First-principles data

## diffusion of the interstitial H along the Σ5 (210)[001] symmetric tilt grain boundary in diamond-cubic Si, charge -1
hybrid DFT (HSE06) results
remark: not checked against measurements; no finite-size charge correction
migration energy along [001]: 0.78 eV
migration energy along [1-20]: 1.02 eV
migration barrier along the easiest direction, referenced to bulk: 0.32 eV